RPBE ΔSCF on r2SCAN+rVV10 geometries run on bare NiAl(110), surface Al atom (bonded to 6 Ni and 4 Al, and to Br of the adsorbate; level with the adsorbate-free surface's top heavy atom) beside reacted HBr (split into Br (on Al and Ni) and H (on Ni)), coverage 1.08 per nm² (remark: its lab check passed, but had no case like this; its calibration, in a metal, may not carry over; other products may be lower) finished: core-level Al 2p3/2 binding energy (from the Fermi level, calibrated to one measured line) = 72.86 eV